BiCoTi in F$\bar{4}$3m by r²SCAN → formation energy from the elements -0.27 eV per atom
TlFeCr2O8 in C2/m by r²SCAN → formation energy from the elements -1.70 eV per atom
AgCsCl$_{2}$ in Cmcm by r²SCAN → formation energy from the elements -1.46 eV per atom
Sr3O2Cl2 in R-3m by r²SCAN+rVV10 → formation energy from the elements -2.84 eV per atom
SrAl2O4 in P6322 by GGA-PBE → formation energy from the elements -2.99 eV per atom; vs experiment: SrAl2O4 (P21): formation enthalpy = -2340.5 kJ/mol (298 K)
InMnY in P$\bar{6}$2m by r²SCAN → formation energy from the elements -0.40 eV per atom
magnesium diazide in P$\bar{4}$n2 by r²SCAN → formation energy from the elements 0.09 eV per atom
Hf$_{3}$B$_{4}$O$_{12}$ in I432 by r²SCAN → formation energy from the elements -2.66 eV per atom
LiBaVS4 in I-4 by GGA-PBE → formation energy from the elements -1.31 eV per atom
V$_{4}$K$_{2}$F$_{13}$ in I4/mmm by r²SCAN → formation energy from the elements -3.19 eV per atom
AuTlTe$_{2}$ in P4/mbm by r²SCAN+rVV10 → formation energy from the elements -0.17 eV per atom
cerium fluorosulfide in P4/nmm by GGA-PBE → formation energy from the elements -2.93 eV per atom